orthorhombic Br$_2$C$_{16}$Pr (Imma, orthorhombic)
functional: r2SCAN+rVV10
density: 2.89 g/cm³
energy above competing phases: 56 meV/atom
states at Fermi level: 0.15 per eV per atom

Tl4RhNb3O14 (R-3m)
functional: DFT-r2SCAN
density: 8.22 g/cm³
energy above competing phases: 52 meV/atom
cohesive energy: 5.11 eV/atom